Simulation summary

rev-vdW-DF2 on r2SCAN+rVV10 geometries run on amorphous SiO2 with one OH group to six Si (modelled as Si36O75H6), reaction Si-OH + HBr → Si-Br + H2O of one molecule with one Si-OH bond, at one 1.61 Å bond picked as typical, with the attacked Si bonded to 4 O, and the leaving O to 1 H and 1 Si at an angle of 125° to the bond (remark: the same calculation in r2SCAN+rVV10 missed its lab check on reaction energies; the glass is a bond-switching model) finished: reaction energy (from the free gas and the empty glass, with the by-product removed to the gas, negative if favourable) = 0.49 eV
optB88-vdW on rev-vdW-DF2 geometries run on clean (110) facet of NiAl, ordered monolayer of the alcohol C8H18O (R-OH → RO* + ½ H2, R = octyl) (remark: not checked against measurements; a small difference, which magnifies errors) finished: reaction energy per added molecule (on going from 3.46 to 4.33 per nm², negative if favourable) = -2.3 eV
HSE06 hybrid DFT run on m-HfO2, Al_{Hf}-Ti_{Hf} complex, charge 0, spin 1/2, about C1 symmetry, nucleus: O with 3 Hf at 2.02 to 2.16 Å, 2.97 Å from the atom with the most spin (remark: a lower, rearranged state exists) finished: net p spin on the atom (in its PAW sphere) = 0.018 electrons
ωB97M-V//r2SCAN+rVV10 run on fluorinated α-Al2O3(0001), with 10.2 F per nm², ligand transfer F* + SiCl3(CH3) → Cl* + SiFCl2(CH3), which hands Cl to a top Al atom (originally bonded to 2 O and 2 F), 1.37 nm² cell (remark: r2SCAN+rVV10 missed its lab check on barriers; the barrier may be largely the molecule's release from another site; the starting site has a lower form) finished: activation barrier (from the adsorbed state) = 0.60 eV, transition-state energy (relative to the separated reactants) = 0.04 eV, reverse barrier (from the adsorbed products) = 0.65 eV
r2SCAN meta-GGA run on a-InGaO (In:Ga = 1:2), In atom (neighbours O at 2.10, 2.11, 2.12, 2.13, 2.21 and 2.40 Å; nearest metal Ga at 3.13 Å; 4.81 Å from the defect) at an O vacancy (charge +1; the missing O was bonded to 1 In and 2 Ga; nearest metals Ga at 1.6 Å, In at 1.8 Å, Ga at 2.6 Å, Ga at 3.3 Å and In at 3.4 Å) (remark: a learned potential made the glass; this form is never the stable one in HSE06) finished: net s spin on the atom (in its PAW sphere) = 0.002 electrons, net p spin on the atom (in its PAW sphere) = 0.002 electrons, net d spin on the atom (in its PAW sphere) = 0.001 electrons
r2SCAN+rVV10 run on α-cristobalite SiO2(101) with 4.9 Si-CH3 per nm², etch step (*O)3Si(CH3) + HF(g) → (*O)2SiF(CH3) + *OH (HF breaking the Si-O back bond), simulation cell of 1.63 nm² (remark: the saddle covers only a later part of the step; so low a frequency is only rough) finished: lower bound on the transition state's imaginary frequency = 92 cm-1
r2SCAN meta-GGA run on HfZrO4 (space group Pc), La on Zr's site next to Y on Zr's site, polar orthorhombic phase, Hf and Zr in alternate (001) planes, charge 0 finished: Bader charge of O (one atom 5.7 Å from the defect's centre) = -1.33 e
r2SCAN meta-GGA run on C diffusion along the (20-21)[1-210] symmetric tilt grain boundary in hcp Ru (remark: this method missed its lab check) finished: energy of the substitutional C above the most stable state of C there = 1.60 eV, energy of the interstitial C above the most stable state of C there = 0.00 eV
r2SCAN-D4/SMD//B3LYP-D4 run on aqueous cleavage of the Ti-N bond of Ti(OOH)(OH)2-NHTi(OH)3 (a cluster model of titanium nitride in peroxide) by HF with H3O⁺, explicit solvation by 3 extra waters, 1 molar etchant in preassociated form, bond from metal to entering group formed first (remark: this method missed its lab check; the metal has fewer neighbors than in many solids, so may react far more easily than its film; the metal may hold too few waters; ωB97M-V's barriers on metals are below measured ones; forms with a further bridge, which can be much lower, were left out) finished: Gibbs energy barrier at 25 °C (largest rise from the reactants or any minimum reached first) = 33.4 kJ/mol, log10 of the Eyring rate per bond in s⁻¹ (25 °C, 1 mol/L of preassociated etchant) = 6.9
r2SCAN+rVV10 on rescaled r2SCAN geometries run on TiSi (space group No. 62), bromine trapped by the silicon vacancy, Br adjacent to 5 Ti and 2 Si, including the cost of creating the vacancy, HBr as Br source with H2 as by-product, elemental reservoir for the removed Si (remark: not checked against measurements) finished: solution energy (without zero-point energy) = 3.31 eV, solution energy (with zero-point energy from r2SCAN) = 3.32 eV
DFT (PBEsol) run on polar orthorhombic (Pca21) HfO2 with Mg on 6.25% of the cation sites and compensating vacancies on 3.12% of the O sites, lattice-matched to the polar phase's (111) plane under +2% biaxial strain, own minimum-energy orientation, cation disorder from a single Hf30Mg2O62 SQS (remark: not checked against measurements) finished: energy relative to the polar Pca21 film = -0.2 meV per formula unit
HSE06 ΔSCF on r2SCAN+rVV10 geometries run on fluorinated wurtzite ZnO(10-10), with 11.9 F per nm², surface O atom (bonded to 3 Zn; 2.7 Å below the adsorbate-free surface's top heavy atom) beside intact adsorbed acetylacetone (enol), coverage 0.75 per nm² (remark: its lab check passed, but had no case like this; the surface is metastable, as it has a lower form; at best metastable, as a reacted form is lower; a bond of the surface opens) finished: core-level O 1s binding energy (from the vacuum level of the adsorbate-free surface, calibrated to one measured line) = 536.59 eV, core-level O 1s binding-energy shift (relative to the substrate's own line) = -0.66 eV
r2SCAN+rVV10 run on a free-standing (100) film of 6 cation layers cut from rutile (P42/mnm) TiO2, 2×2 cell, with 1 × (3 O replaced by 2 N) on each face per 54 Å² cell (remark: the same calculation in HSE06 missed its lab check; the k-mesh can miss a band edge) finished: ionisation energy (from the bulk band edge, face with the higher vacuum level) = 7.39 eV, ionisation energy (from the bulk band edge, face with the lower vacuum level) = 7.35 eV
r2SCAN ΔSCF on r2SCAN+rVV10 geometries run on bare (111) face of Cu2O, surface O atom (bonded to 2 Cu, and to Si of the adsorbate; 0.3 Å above the adsorbate-free surface's top heavy atom) beside reacted SiH4 (split into SiH3 (on Cu and O) and H (on Cu)), areal coverage of 0.81 per square nanometer (remark: its lab check passed, but had no case like this; another termination may be more stable; the surface is metastable, as it has a lower form; includes a rearrangement of the slab; other products may be lower) finished: core-level O 1s binding energy (from the vacuum level of the adsorbate-free surface, calibrated to one measured line) = 536.21 eV, core-level O 1s binding-energy shift (relative to the substrate's own line) = 0.48 eV, initial-state part of the O 1s shift (relative to the substrate's own line) = -0.43 eV, final-state (screening) part of the O 1s shift (relative to the substrate's own line) = 0.91 eV
r2SCAN meta-GGA run on monoclinic Ga2O3, Si_{Ga}-O_{i} complex, charge +1, at a 4-fold site of Ga and a 3-fold site of O, Cs symmetry, local vibrational mode: the 5th highest of 5, mainly a stretch of Si-O (remark: its lab check passed, but had no case like this; may lie within the host's longitudinal optical band) finished: harmonic wavenumber = 833 cm-1, harmonic wavenumber (³⁰Si in place of ²⁸Si at the defect's Si) = 831 cm-1, harmonic wavenumber (¹⁸O in place of ¹⁶O at the defect's O) = 819 cm-1
RPBE run on Mg diffusion along the Σ9 (221)[1-10] STGB in fcc Cu (remark: the same calculation in r2SCAN missed its lab check; may depend on the cell's width) finished: activation energy in the easiest direction minus the bulk's = -0.82 eV, activation energy in the easiest direction minus the bulk's, plus the segregation energy = -1.09 eV